DFT results

compound & case & method & remark & result \\
\hline
amorphous Ga2O3 & O atom (bonded to 3 Ga; 2.09 Å from the defect) at an O vacancy (charge +2; the missing O was bonded to 3 Ga; nearest metals Ga at 1.4 Å, Ga at 2.0 Å, Ga at 2.3 Å, Ga at 2.7 Å and Ga at 3.3 Å) & LAK on r2SCAN geometries & such values missed their lab check; a learned potential made the glass & oxygen-17 quadrupolar coupling C_Q 5.46 MHz \\
amorphous In-Ga-Zn oxide (In:Ga:Zn = 2:1:3) & O atom (bonded to 2 In, 1 Ga and 1 Zn; 2.64 Å from the defect) at an O vacancy holding one H (charge +1; as H on metal; the missing O was bonded to 2 In and 1 Ga; nearest metals In at 2.1 Å, In at 2.3 Å, Ga at 2.7 Å, Zn at 3.0 Å and Ga at 3.2 Å) & LAK on r2SCAN geometries & such values missed their lab check; a learned potential made the glass; includes a lasting rearrangement of the glass & oxygen-17 quadrupolar coupling C_Q -3.20 MHz \\
amorphous indium zinc oxide with an atomic In:Zn ratio of 5:1 & O atom (bonded to 4 In; 2.91 Å from the defect) at an O vacancy (charge 0; the missing O was bonded to 3 In; nearest metals In at 1.7 Å, In at 1.8 Å, In at 2.1 Å, In at 3.5 Å and In at 3.8 Å) & DFT (r2SCAN) & such values missed their lab check; a learned potential made the glass; it may ionize in a larger cell & oxygen-17 quadrupolar coupling C_Q 4.62 MHz; EFG asymmetry parameter η 0.25 \\
amorphous indium gallium oxide with an atomic In:Ga ratio of 3:1 & O atom (bonded to 3 In and 1 Ga; to 2 In and 1 Ga without the defect; 3.50 Å from the defect) at an O vacancy holding two H (charge 0; as two H on metals; the missing O was bonded to 3 In and 1 Ga; nearest metals In at 2.1 Å, Ga at 2.2 Å, In at 2.3 Å, In at 2.4 Å and In at 3.3 Å) & LAK on r2SCAN geometries & such values missed their lab check; a learned potential made the glass & oxygen-17 quadrupolar coupling C_Q -3.40 MHz \\
amorphous mixed oxide of indium, gallium and zinc in the atomic proportions 2:3:1 & O atom (bonded to 3 Ga; 2.56 Å from the defect) at an O vacancy (charge 0; the missing O was bonded to 1 In and 2 Ga; nearest metals Ga at 1.6 Å, In at 1.7 Å, Ga at 2.8 Å, Ga at 3.2 Å and Ga at 3.6 Å) & DFT (r2SCAN) & such values missed their lab check; a learned potential made the glass; includes a lasting rearrangement of the glass & oxygen-17 quadrupolar coupling C_Q 3.44 MHz; EFG asymmetry parameter η 0.74 \\
amorphous indium gallium oxide with an atomic In:Ga ratio of 1:5 & O atom (bonded to 3 In and 1 Ga; to 2 In and 1 Ga without the defect; 3.16 Å from the defect) at an O vacancy holding one H (charge -1; as H on metal; the missing O was bonded to 1 In and 2 Ga; nearest metals Ga at 1.7 Å, In at 1.9 Å, Ga at 2.1 Å, Ga at 3.1 Å and Ga at 3.6 Å) & LAK on r2SCAN geometries & such values missed their lab check; a learned potential made the glass; metals trap two of the electrons, and in HSE06 such forms are almost never as stable as charge +1 & oxygen-17 quadrupolar coupling C_Q -3.53 MHz \\
amorphous indium zinc oxide with an atomic In:Zn ratio of 1:5 & O atom (bonded to 4 Zn; 3.34 Å from the defect) at an O vacancy (charge 0; the missing O was bonded to 1 In and 3 Zn; nearest metals Zn at 1.7 Å, In at 1.8 Å, Zn at 2.1 Å, Zn at 2.2 Å and Zn at 3.2 Å) & DFT (r2SCAN) & such values missed their lab check; a learned potential made the glass; includes a lasting rearrangement of the glass; the sign means little, as η is near 1 & oxygen-17 quadrupolar coupling C_Q 3.22 MHz; EFG asymmetry parameter η 0.99 \\
amorphous indium gallium oxide with an atomic In:Ga ratio of 1:2 & O atom (bonded to 3 Ga; 3.65 Å from the defect) at interstitial H (charge -1; as a hydroxyl; nearest metals Ga at 2.5 Å, Ga at 2.6 Å, In at 2.7 Å, In at 3.2 Å and Ga at 3.2 Å) & HSE06 on r2SCAN geometries & such values missed their lab check; a learned potential made the glass; metals trap two of the electrons, and in HSE06 such forms are almost never as stable as charge +1 & oxygen-17 quadrupolar coupling C_Q 5.06 MHz \\
amorphous mixed oxide of indium, gallium and zinc in the atomic proportions 4:1:1 & O atom (bonded to 3 In and 1 Ga at 1.88 to 2.47 Å), undefected host, quenched structure no. 5 & LAK on r2SCAN geometries & such values missed their lab check; a learned potential made the glass & oxygen-17 quadrupolar coupling C_Q 2.32 MHz \\
amorphous indium zinc oxide with an atomic In:Zn ratio of 1:3 & O atom (bonded to 1 In and 3 Zn; 3.15 Å from the defect) at an O vacancy (charge +2; the missing O was bonded to 1 In and 3 Zn; nearest metals Zn at 2.2 Å, Zn at 2.4 Å, Zn at 2.4 Å, In at 2.6 Å and Zn at 3.1 Å) & HSE06 on r2SCAN geometries & such values missed their lab check; a learned potential made the glass & oxygen-17 quadrupolar coupling C_Q 2.86 MHz \\
amorphous mixed oxide of indium, gallium and zinc in the atomic proportions 1:3:6 & O atom (bonded to 2 Ga and 1 Zn; 3.02 Å from the defect) at interstitial H (charge +1; as a hydroxyl; nearest metals Zn at 2.4 Å, Zn at 2.4 Å, Zn at 2.6 Å, Ga at 2.8 Å and Zn at 2.8 Å) & HSE06 on r2SCAN geometries & such values missed their lab check; a learned potential made the glass; includes a lasting rearrangement of the glass & oxygen-17 quadrupolar coupling C_Q 5.82 MHz \\
amorphous mixed oxide of indium, gallium and zinc in the atomic proportions 3:2:1 & O atom (bonded to 2 In and 1 Ga at 1.82 to 2.22 Å), undefected host, quenched structure no. 7 & LAK on r2SCAN geometries & such values missed their lab check; a learned potential made the glass; the sign means little, as η is near 1 & oxygen-17 quadrupolar coupling C_Q -4.64 MHz \\
amorphous indium zinc oxide with an atomic In:Zn ratio of 1:2 & O atom (bonded to 2 In and 2 Zn; 3.25 Å from the defect) at an O vacancy (charge 0; the missing O was bonded to 2 In and 2 Zn; nearest metals Zn at 1.5 Å, Zn at 1.6 Å, In at 2.3 Å, In at 2.6 Å and Zn at 2.9 Å) & DFT (r2SCAN) & such values missed their lab check; a learned potential made the glass & oxygen-17 quadrupolar coupling C_Q -2.50 MHz; EFG asymmetry parameter η 0.69 \\
amorphous In-Ga-Zn oxide (In:Ga:Zn = 1:4:1) & O atom (bonded to 1 In, 2 Ga and 1 Zn; 2.96 Å from the defect) at an O vacancy holding one H (charge +1; as H on metal; the missing O was bonded to 1 In and 2 Ga; nearest metals Ga at 1.8 Å, Ga at 1.9 Å, In at 2.4 Å, Ga at 3.2 Å and Ga at 3.5 Å) & HSE06 on r2SCAN geometries & such values missed their lab check; a learned potential made the glass & oxygen-17 quadrupolar coupling C_Q -4.50 MHz \\
amorphous gallium zinc oxide with an atomic Ga:Zn ratio of 5:1 & O atom (bonded to 2 Ga and 2 Zn; to 2 Ga and 1 Zn without the defect; 2.45 Å from the defect) at interstitial H (charge -1; as a hydroxyl; nearest metals Zn at 2.5 Å, Ga at 2.5 Å, Ga at 2.5 Å, Ga at 2.6 Å and Ga at 2.8 Å) & DFT (r2SCAN) & such values missed their lab check; a learned potential made the glass; metals trap two of the electrons; includes a lasting rearrangement of the glass & oxygen-17 quadrupolar coupling C_Q -2.93 MHz; EFG asymmetry parameter η 0.55 \\
amorphous In-Ga-Zn oxide (In:Ga:Zn = 1:1:2) & O atom (bonded to 1 In, 1 Ga and 2 Zn; to 1 In, 1 Ga and 1 Zn without the defect; 2.96 Å from the defect) at an O vacancy holding two H (charge +2; as one H on metal and a hydroxyl; the missing O was bonded to 1 Ga and 2 Zn; nearest metals Ga at 1.9 Å, Zn at 2.0 Å, Zn at 2.5 Å, Ga at 3.3 Å and Zn at 3.4 Å) & HSE06 on r2SCAN geometries & such values missed their lab check; a learned potential made the glass & oxygen-17 quadrupolar coupling C_Q 4.26 MHz \\
amorphous indium gallium oxide with an atomic In:Ga ratio of 1:1 & O atom (bonded to 4 In; to 5 In without the defect; 3.66 Å from the defect) at an O vacancy holding one H (charge +1; as H on metal; the missing O was bonded to 3 In and 1 Ga; nearest metals In at 2.5 Å, In at 2.5 Å, In at 2.7 Å, Ga at 2.7 Å and In at 3.0 Å) & HSE06 on r2SCAN geometries & such values missed their lab check; a learned potential made the glass; includes a lasting rearrangement of the glass & oxygen-17 quadrupolar coupling C_Q -1.78 MHz \\
amorphous Ga-Zn oxide (Ga:Zn = 1:1) & O atom (bonded to 1 Ga and 2 Zn; 3.34 Å from the defect) at an O vacancy (charge +2; the missing O was bonded to 1 Ga and 3 Zn; nearest metals Ga at 2.1 Å, Zn at 2.7 Å, Zn at 2.8 Å, Zn at 2.9 Å and Ga at 3.2 Å) & DFT (r2SCAN) & such values missed their lab check; a learned potential made the glass; includes a lasting rearrangement of the glass & oxygen-17 quadrupolar coupling C_Q 4.28 MHz; EFG asymmetry parameter η 0.62 \\
amorphous In-Ga oxide (In:Ga = 2:1) & O atom (bonded to 2 In and 2 Ga; 3.07 Å from the defect) at an O vacancy (charge 0; the missing O was bonded to 4 In; nearest metals In at 1.8 Å, In at 2.1 Å, In at 2.3 Å, In at 2.7 Å and Ga at 3.7 Å) & LAK on r2SCAN geometries & such values missed their lab check; a learned potential made the glass & oxygen-17 quadrupolar coupling C_Q 3.02 MHz \\
amorphous indium zinc oxide with an atomic In:Zn ratio of 2:1 & O atom (bonded to 2 In and 2 Zn; 2.95 Å from the defect) at interstitial H (charge -1; as H on metal; nearest metals Zn at 1.6 Å, Zn at 2.4 Å, In at 2.7 Å, In at 3.3 Å and In at 3.4 Å) & HSE06 on r2SCAN geometries & such values missed their lab check; a learned potential made the glass; usually not the lowest form at this charge & oxygen-17 quadrupolar coupling C_Q -2.22 MHz \\
amorphous InGaZnO4 quenched at 270 K/ps & O atom (bonded to 1 In and 2 Ga; 2.61 Å from the defect) at interstitial H (charge +1; as a hydroxyl; nearest metals Ga at 2.4 Å, Zn at 2.5 Å, Ga at 3.2 Å, Ga at 3.3 Å and In at 3.4 Å) & LAK on r2SCAN geometries & such values missed their lab check; a learned potential made the glass & oxygen-17 quadrupolar coupling C_Q 4.61 MHz \\
amorphous mixed oxide of indium, gallium and zinc in the atomic proportions 1:3:2 & O atom (bonded to 2 Ga and 1 Zn; 3.44 Å from the defect) at an O vacancy (charge 0; the missing O was bonded to 2 In, 1 Ga and 1 Zn; nearest metals In at 1.8 Å, Zn at 1.9 Å, In at 2.3 Å, Zn at 3.2 Å and Ga at 3.2 Å) & LAK on r2SCAN geometries & such values missed their lab check; a learned potential made the glass; includes a lasting rearrangement of the glass; the sign means little, as η is near 1 & oxygen-17 quadrupolar coupling C_Q -2.12 MHz \\
amorphous gallium zinc oxide with an atomic Ga:Zn ratio of 2:1 & O atom (bonded to 2 Ga and 1 Zn; 2.81 Å from the defect) at an O vacancy (charge +2; the missing O was bonded to 3 Ga; nearest metals Ga at 2.3 Å, Ga at 2.4 Å, Ga at 2.7 Å, Zn at 2.9 Å and Ga at 3.1 Å) & LAK on r2SCAN geometries & such values missed their lab check; a learned potential made the glass; includes a lasting rearrangement of the glass; the sign means little, as η is near 1 & oxygen-17 quadrupolar coupling C_Q -3.20 MHz \\
amorphous mixed oxide of indium, gallium and zinc in the atomic proportions 2:1:1 & O atom (bonded to 1 In and 2 Ga; to 2 In and 2 Ga without the defect; 2.92 Å from the defect) at an O vacancy (charge +2; the missing O was bonded to 2 Ga and 1 Zn; nearest metals Ga at 1.8 Å, Zn at 1.9 Å, Ga at 2.7 Å, Ga at 2.7 Å and Ga at 3.4 Å) & HSE06 on r2SCAN geometries & such values missed their lab check; a learned potential made the glass & oxygen-17 quadrupolar coupling C_Q -3.22 MHz \\